First-principles data

ZrO2 (polar orthorhombic Pca2₁) doped with Gd on 12.5% of the cation sublattice and charge-balanced by vacancies on 3.12% of O sites, (001) layer, +2% biaxial strain, one quasi-random Zr28Gd4O62 structure, lowest polarization-inversion path found with no constraint on the path, 32 formula units by LDA (remark: not checked against measurements; a more distorted form of the stress-free polar phase is lower) -> switching barrier Eb 21.0 meV per formula unit
HfO2 in the polar orthorhombic Pca2_1 structure with S substituted on 3.12% of the anion sites, uniform P → −P switching, polar ↔ spacer layer conversion, unstressed Hf32O62S2 cell by HSE06 on r²SCAN+rVV10 geometries (remark: not checked against measurements; may be too low, as this method's own top may lie elsewhere) -> switching barrier Eb 56.3 meV per formula unit
HfO2 (polar orthorhombic Pca2₁) doped with Y on 12.5% of the cation sublattice and charge-balanced by vacancies on 3.12% of O sites, film orientation (111), biaxial strain +2%, one Hf28Y4O62 SQS, switching path: uniform, via Pbcm, oxygen through the cation planes by LDA (remark: not checked against measurements) -> switching barrier Eb 191.5 meV per formula unit, E_reversed − E_initial (dopants fixed in place) 17.9 meV per formula unit, switched charge density along c divided by two (Ps) 73.3 μC/cm2
Li and Hf co-doped wurtzite AlN (8.33% and 16.7% of cation sites, respectively), fully relaxed, one Al36Hf8Li4N48 SQS, uniform switching through the layered hexagonal (P6_3/mmc) structure by PBEsol (remark: not checked against measurements) -> switching barrier Eb 75.8 meV per formula unit, E_reversed − E_initial (dopants fixed in place) 2.6 meV per formula unit, switched charge density along c divided by two (Ps) 118.2 μC/cm2
Zn and Zr co-doped wurtzite AlN (16.7% and 16.7% of cation sites, respectively), (0001) layer, -2% biaxial strain, one quasi-random Al32Zn8Zr8N48 structure, lowest polarization-inversion path found with no constraint on the path, 48 formula units by PBEsol (remark: not checked against measurements) -> switching barrier Eb 68.7 meV per formula unit
La/Nb co-substituted Pca2₁ ZrO2 (La on 6.25% of cation sites, Nb on 6.25% of cation sites), (001) layer, 0% biaxial strain, one quasi-random Zr28La2Nb2O64 structure, lowest polarization-inversion path found with no constraint on the path, 32 formula units by PBEsol (remark: not checked against measurements) -> switching barrier Eb 17.6 meV per formula unit
wurtzite ZnO with S on 2.08% of the anion sites, stress-free, Zn48O47S cell, uniform polarization reversal through the layered hexagonal structure by PBEsol (remark: not checked against measurements) -> switching barrier Eb 128.0 meV per formula unit, E_reversed − E_initial (dopants fixed in place) 0.0 meV per formula unit, switched charge density along c divided by two (Ps) 85.1 μC/cm2
Al/W co-substituted Pca2₁ Hf0.5Zr0.5O2 (Al on 6.25% of cation sites, W on 3.12% of cation sites), σ = 0, Zr15Hf14Al2WO64 SQS (one configuration), lowest path found for P reversal of 32 f.u., no constraint on the path by r2SCAN (remark: not checked against measurements; may be too low; the saddle is unconfirmed) -> switching barrier Eb 10.4 meV per formula unit
HfO2 (polar orthorhombic Pca2₁) doped with Ca on 6.25% of the cation sublattice and charge-balanced by vacancies on 3.12% of O sites, (111) film with εxx = εyy = 0% in the film plane, one Hf30Ca2O62 SQS supercell, all polar units switched together via the tetragonal phase by PBEsol (remark: not checked against measurements; the tetragonal structure is distorted) -> switching barrier Eb 52.1 meV per formula unit, E_reversed − E_initial (dopants fixed in place) 37.8 meV per formula unit, switched charge density along c divided by two (Ps) 45.2 μC/cm2
Mg/Ta co-substituted Pca2₁ ZrO2 (Mg on 6.25% of cation sites, Ta on 12.5% of cation sites), σ = 0, Zr26Ta4Mg2O64 SQS (one configuration), lowest path found for P reversal of 32 f.u., no constraint on the path by HSE06 on r²SCAN+rVV10 geometries (remark: not checked against measurements) -> switching barrier Eb 33.9 meV per formula unit
Hf0.25Zr0.75O2 (polar orthorhombic Pca2₁) doped with Ga on 6.25% of the cation sublattice and charge-balanced by vacancies on 1.56% of O sites, zero stress, single Zr23Hf7Ga2O63 SQS, homogeneous polarization switching via Pbcm, O ions crossing the cation planes by HSE06 on r²SCAN+rVV10 geometries (remark: not checked against measurements) -> switching barrier Eb 162.4 meV per formula unit
Be and Hf co-doped wurtzite GaN (8.33% and 8.33% of cation sites, respectively), σ = 0, Ga40Be4Hf4N48 SQS (one configuration), lowest path found for P reversal of 48 f.u., no constraint on the path by r²SCAN+rVV10 (remark: not checked against measurements) -> switching barrier Eb 100.8 meV per formula unit
polar orthorhombic (Pca21) HfO2 with S on 1.56% of the anion sites, stress-free, Hf32O63S cell, uniform polarization reversal with oxygen crossing the cation planes, through Pbcm by HSE06 on r²SCAN+rVV10 geometries (remark: not checked against measurements) -> switching barrier Eb 176.2 meV per formula unit
polar orthorhombic (Pca21) Hf0.5Zr0.5O2 with Sr on 6.25% of the cation sites and compensating vacancies on 3.12% of the O sites, (001) film at +2% biaxial strain, one quasi-random Hf15Zr15Sr2O62 cell, uniform polarization reversal with oxygen crossing the cation planes, through Pbcm by r2SCAN (remark: not checked against measurements) -> switching barrier Eb 149.6 meV per formula unit, E_reversed − E_initial (dopants fixed in place) 1.1 meV per formula unit, switched charge density along c divided by two (Ps) 67.4 μC/cm2
wurtzite-structure ZnO with 8.33% of its cation sites occupied by Ca, (0001) layer, +2% biaxial strain, one quasi-random Zn44Ca4O48 structure, lowest polarization-inversion path found with no constraint on the path, 48 formula units by HSE06 on r²SCAN+rVV10 geometries (remark: not checked against measurements) -> switching barrier Eb 43.1 meV per formula unit
Hf0.5Zr0.5O2 (Pca2₁) doped with Ce at 12.5% of the cation sublattice, uniform switching with polar-spacer interchange, (111) film, ε_biax = +2%, one quasirandom Hf14Zr14Ce4O64 cell by HSE06 on r²SCAN+rVV10 geometries (remark: not checked against measurements; the band's highest image may be no saddle; may be too low, as this method's own top may lie elsewhere; another path to the same state is lower) -> switching barrier Eb 28.2 meV per formula unit
Hf0.5Zr0.5O2 (polar orthorhombic Pca2₁) doped with Sr on 3.12% of the cation sublattice and charge-balanced by vacancies on 1.56% of O sites, (111) layer, -3% biaxial strain, one quasi-random Zr16Hf15SrO63 structure, lowest polarization-inversion path found with no constraint on the path, 32 formula units by PBEsol (remark: not checked against measurements) -> switching barrier Eb 21.7 meV per formula unit
ZrO2 (polar orthorhombic Pca2₁) doped with Ba on 6.25% of the cation sublattice and charge-balanced by vacancies on 3.12% of O sites, film orientation (111), biaxial strain -2%, one Zr30Ba2O62 SQS, switching path: uniform, via Pbcm, oxygen through the cation planes by HSE06 on r²SCAN+rVV10 geometries (remark: not checked against measurements) -> switching barrier Eb 119.0 meV per formula unit
ZrO2 (Pca2₁) doped with Ce at 6.25% of the cation sublattice, (111) film with εxx = εyy = +1% in the film plane, one Zr30Ce2O64 SQS supercell, all polar units switched together via the tetragonal phase by HSE06 on r²SCAN+rVV10 geometries (remark: not checked against measurements) -> switching barrier Eb 27.9 meV per formula unit
polar orthorhombic (Pca21) HfO2 with Y on 3.12% of the cation sites and H on 1.56% of the anion sites, stress-free, one quasi-random Hf31YO63H cell, uniform polarization reversal with oxygen crossing the cation planes, through Pbcm by HSE06 on r²SCAN+rVV10 geometries (remark: not checked against measurements) -> switching barrier Eb 194.7 meV per formula unit
Hf0.5Zr0.5O2 (polar orthorhombic Pca2₁) doped with Gd on 6.25% of the cation sublattice and charge-balanced by vacancies on 1.56% of O sites, (001) layer, +2% biaxial strain, one quasi-random Hf15Zr15Gd2O63 structure, lowest polarization-inversion path found with no constraint on the path, 32 formula units by LDA (remark: not checked against measurements; the path passes a structure below both polar states; may be too low; its saddle is one of uniform reversal) -> switching barrier Eb 16.1 meV per formula unit
wurtzite Zn0.67Mg0.33O with Zr on 2.08% of the cation sites and compensating vacancies on 2.08% of the cation sites, stress-free, one quasi-random Zn30Mg16ZrO48 cell, lowest unconstrained path found for polarization reversal in 48 formula units by r2SCAN (remark: not checked against measurements) -> switching barrier Eb 30.8 meV per formula unit
Al0.75Sc0.25N (wurtzite), O content 6.25% of anion sites, compensating cation vacancies 2.08% of cation sites, film orientation (0001), biaxial strain +2%, one Al35Sc12N45O3 SQS, switching path: uniform, via layered hexagonal by LDA (remark: not checked against measurements) -> switching barrier Eb 119.0 meV per formula unit, E_reversed − E_initial (dopants fixed in place) 8.2 meV per formula unit
ZrO2 (polar orthorhombic Pca2₁) doped with Ga on 6.25% of the cation sublattice and charge-balanced by vacancies on 1.56% of O sites, (001) layer, -2% biaxial strain, one quasi-random Zr30Ga2O63 structure, lowest polarization-inversion path found with no constraint on the path, 32 formula units by HSE06 on r²SCAN+rVV10 geometries (remark: not checked against measurements; its saddle is one of uniform reversal) -> switching barrier Eb 27.5 meV per formula unit
w-AlN with 4.17% As on the anion sublattice, no applied stress, Al48N46As2 supercell, polarization reversed uniformly by way of the layered hexagonal phase by HSE06 on r²SCAN+rVV10 geometries (remark: not checked against measurements) -> switching barrier Eb 296.9 meV per formula unit
polar orthorhombic (Pca21) Hf0.5Zr0.5O2 with Sc on 6.25% of the cation sites and Cl on 3.12% of the anion sites, stress-free, one quasi-random Hf15Zr15Sc2O62Cl2 cell, uniform polarization reversal with the polar and spacer layers swapping roles by r2SCAN (remark: not checked against measurements) -> switching barrier Eb 57.9 meV per formula unit, E_reversed − E_initial (dopants fixed in place) 56.1 meV per formula unit, switched charge density along c divided by two (Ps) 41.5 μC/cm2
wurtzite-structure ZnO with 8.33% of its cation sites occupied by Be, film orientation (0001), biaxial strain -3%, one Zn44Be4O48 SQS, switching path: uniform, via layered hexagonal by LDA (remark: not checked against measurements) -> switching barrier Eb 370.8 meV per formula unit, E_reversed − E_initial (dopants fixed in place) 0.1 meV per formula unit, switched charge density along c divided by two (Ps) 104.5 μC/cm2
Zn and Si co-doped wurtzite AlN (16.7% and 16.7% of cation sites, respectively), (0001) layer, +3% biaxial strain, one quasi-random Al32Zn8Si8N48 structure, lowest polarization-inversion path found with no constraint on the path, 48 formula units by r²SCAN+rVV10 (remark: not checked against measurements) -> switching barrier Eb 83.6 meV per formula unit
HfO2 (polar orthorhombic Pca2₁) doped with Y on 6.25% of the cation sublattice and charge-balanced by vacancies on 1.56% of O sites, uniform switching with polar-spacer interchange, (111) film, ε_biax = -1%, one quasirandom Hf30Y2O63 cell by HSE06 on r²SCAN+rVV10 geometries (remark: not checked against measurements) -> switching barrier Eb 60.0 meV per formula unit
Hf0.5Zr0.5O2 (polar orthorhombic Pca2₁) doped with Ba on 3.12% of the cation sublattice and charge-balanced by vacancies on 1.56% of O sites, film orientation (001), biaxial strain +2%, one Zr16Hf15BaO63 SQS, switching path: uniform, via Pbcm, oxygen through the cation planes by LDA (remark: not checked against measurements) -> switching barrier Eb 140.2 meV per formula unit, E_reversed − E_initial (dopants fixed in place) 0.6 meV per formula unit, switched charge density along c divided by two (Ps) 65.5 μC/cm2
Be and Sn co-doped wurtzite AlN (16.7% and 16.7% of cation sites, respectively), σ = 0, Al32Be8Sn8N48 SQS (one configuration), lowest path found for P reversal of 48 f.u., no constraint on the path by LDA (remark: not checked against measurements) -> switching barrier Eb 75.9 meV per formula unit
noncentrosymmetric orthorhombic Pca2₁ polymorph of Hf0.5Zr0.5O2, (101) layer, 0% biaxial strain, one quasi-random Hf16Zr16O64 structure, lowest polarization-inversion path found with no constraint on the path, 32 formula units by HSE06 on r²SCAN+rVV10 geometries (remark: not checked against measurements) -> switching barrier Eb 67.3 meV per formula unit